compound & space group & case & theory & remark & result \\
\hline
tetragonal Hf$_2$ON$_2$ & I4/mmm & positive charge carriers (holes) & r2SCAN + SOC & - & S at carrier concentration 1e+18 cm⁻³ and T = 300 K 681 μV/K; S at carrier concentration 1e+19 cm⁻³ and T = 300 K 482 μV/K; S at carrier concentration 1e+20 cm⁻³ and T = 300 K 284 μV/K; S at carrier concentration 1e+21 cm⁻³ and T = 300 K 95 μV/K \\
orthorhombic SiSe$_2$ & - & positive charge carriers (holes) & HSE06 + SOC & - & S at carrier concentration 1e+18 cm⁻³ and T = 300 K 604 μV/K; S at carrier concentration 1e+19 cm⁻³ and T = 300 K 407 μV/K; S at carrier concentration 1e+20 cm⁻³ and T = 300 K 218 μV/K; S at carrier concentration 1e+21 cm⁻³ and T = 300 K 69 μV/K \\
trigonal Li$_4$P$_2$S$_6$ & P$\bar{3}$m1 & positive charge carriers (holes) & HSE06 + SOC & - & S at carrier concentration 1e+18 cm⁻³ and T = 300 K 525 μV/K; S at carrier concentration 1e+19 cm⁻³ and T = 300 K 328 μV/K; S at carrier concentration 1e+20 cm⁻³ and T = 300 K 149 μV/K; S at carrier concentration 1e+21 cm⁻³ and T = 300 K 38 μV/K \\
C6H15NO8 & P21 & electrons & r2SCAN + SOC & The electrons are so heavy that they may hop rather than move in bands, which the calculation assumes & S at carrier concentration 1e+18 cm⁻³ and T = 300 K -722 μV/K; S at carrier concentration 1e+19 cm⁻³ and T = 300 K -523 μV/K; S at carrier concentration 1e+20 cm⁻³ and T = 300 K -325 μV/K; S at carrier concentration 1e+21 cm⁻³ and T = 300 K -125 μV/K \\
orthorhombic PtSnTe & Pca2$_1$ & positive charge carriers (holes) & HSE06 + SOC & - & S at carrier concentration 1e+18 cm⁻³ and T = 300 K 372 μV/K; S at carrier concentration 1e+19 cm⁻³ and T = 300 K 279 μV/K; S at carrier concentration 1e+20 cm⁻³ and T = 300 K 136 μV/K; S at carrier concentration 1e+21 cm⁻³ and T = 300 K 55 μV/K \\
hexagonal LaSeF & P$\bar{6}$m2 & electron carriers & r2SCAN + SOC & - & S at carrier concentration 1e+18 cm⁻³ and T = 300 K -377 μV/K; S at carrier concentration 1e+19 cm⁻³ and T = 300 K -189 μV/K; S at carrier concentration 1e+20 cm⁻³ and T = 300 K -59 μV/K \\
Sn5O2(PO4)2 & P-1 & holes & r2SCAN + SOC & - & S at carrier concentration 1e+18 cm⁻³ and T = 300 K 592 μV/K; S at carrier concentration 1e+19 cm⁻³ and T = 300 K 395 μV/K; S at carrier concentration 1e+20 cm⁻³ and T = 300 K 208 μV/K; S at carrier concentration 1e+21 cm⁻³ and T = 300 K 65 μV/K \\
orthorhombic Al$_4$GeS$_7$ & Pmn2$_1$ & positive charge carriers (holes) & r2SCAN + SOC & - & S at carrier concentration 1e+18 cm⁻³ and T = 300 K 723 μV/K; S at carrier concentration 1e+19 cm⁻³ and T = 300 K 524 μV/K; S at carrier concentration 1e+20 cm⁻³ and T = 300 K 326 μV/K; S at carrier concentration 1e+21 cm⁻³ and T = 300 K 129 μV/K \\
monoclinic MgPSe$_2$S & C2/m & electron carriers & HSE06 + SOC & - & S at carrier concentration 1e+18 cm⁻³ and T = 300 K -581 μV/K; S at carrier concentration 1e+19 cm⁻³ and T = 300 K -383 μV/K; S at carrier concentration 1e+20 cm⁻³ and T = 300 K -193 μV/K; S at carrier concentration 1e+21 cm⁻³ and T = 300 K -52 μV/K \\
Ba4Sn3O10 & I4/mmm & electrons & HSE06 + SOC & - & S at carrier concentration 1e+18 cm⁻³ and T = 300 K -365 μV/K; S at carrier concentration 1e+19 cm⁻³ and T = 300 K -180 μV/K; S at carrier concentration 1e+20 cm⁻³ and T = 300 K -52 μV/K \\
La4N2Se2S & C2/m & electrons & HSE06 + SOC & - & S at carrier concentration 1e+18 cm⁻³ and T = 300 K -563 μV/K; S at carrier concentration 1e+19 cm⁻³ and T = 300 K -365 μV/K; S at carrier concentration 1e+20 cm⁻³ and T = 300 K -170 μV/K; S at carrier concentration 1e+21 cm⁻³ and T = 300 K -35 μV/K \\
monoclinic CaYCuTe$_3$ & P2$_1$/m & electron carriers & HSE06 + SOC & - & S at carrier concentration 1e+18 cm⁻³ and T = 300 K -454 μV/K; S at carrier concentration 1e+19 cm⁻³ and T = 300 K -256 μV/K; S at carrier concentration 1e+20 cm⁻³ and T = 300 K -73 μV/K \\